Calculated properties

According to r²SCANh, CsI₆RbSn [F4̄3m] has a calculated band gap of 0.72 eV.

At the EAM (force field) level, AgPd₂Ti [Pmmn] (remark: without LO-TO splitting) shows a top zone-centre optical mode of 232 1/cm.

According to DFT (r2SCAN), IrLaP(110) surface [I4₁md] (7.3 Å film) (remark: doubtful: it includes the strain energy of another functional's geometry) has a surface formation energy of 1.15 J m-2.

At the DFT (LDA) level, a neutral Mg-on-Zn antisite in MgO₂Zn [R3̄m] (under -1.5% of biaxial strain in the (0001) plane ({111} on the underlying cubic axes), 28-atom cell, from the pure elements) (remark: doubtful: it includes the strain energy of another functional's geometry) shows a formation energy of -2.72 eV.

At the DFT (PBEsol) level, the (110) surface of CdSe [Fm-3m] (6.0 Å film) shows an average nearest-neighbour interatomic distance of 2.763 Å, an extent of the slab's atomic coordinates along the surface normal of 3.946 Å and a minimum nearest-neighbour distance of 2.724 Å.

In the lab, SiO2 (quartz, P3121) shows a mean surface energy of 0.78 J/m² (powder). At the DFT (PBEsol) level, a (0001)-oriented surface of quartz (silica) [P3₂21] (5.4 Å film) shows a surface formation energy of 2.34 J m-2.

According to DFT (LDA), aluminum niobate(100) surface [Cmmm] (9.5 Å film) has an electron work function of 6.89 eV.

In the lab, Ga2O3 (R-3c) shows a band gap of 5.1 eV (α, corundum). At the HSE06@PBE level, alpha-gallium oxide shows a calculated band gap of 3.97 eV.